Calculated properties

## cubic GaSb (F-43m, cubic), Shockley partial with its Burgers vector at 90° to the dislocation line, Burgers vector 1/6⟨112⟩, line along ⟨110⟩, glide plane (111), core structure: glide set, with the single-period reconstruction, dipole array with cores 21 Å apart
r²SCAN results
remark: not checked against measurements; the cell has little or no gap, so it may not be converged
length of the shortest gallium-antimony bond at the Ga core: 2.60 Å
d_max(Ga–Sb) at the Ga core: 2.75 Å
homonuclear Ga-Ga bond length, Ga core: 2.53 Å